Calculated properties

Ba7Ru4O15Br2 (space group R-3m), (0001) surface by DFT-r2SCAN => work function 3.87 eV
orthorhombic lanthanum zinc oxide La3ZnO(110) surface (space group Imma, orthorhombic) by r2SCAN+rVV10 => surface energy 1.10 J/m²
monoclinic Sn16Sb(BF4)7F28(010) surface (space group Cm, monoclinic) by r2SCAN+rVV10 (remark: perhaps lowered by a distortion) => surface energy 0.43 J/m²
BaSn(AsO4)2 (space group C2/m) by DFT-r2SCAN => theoretical band gap 3.67 eV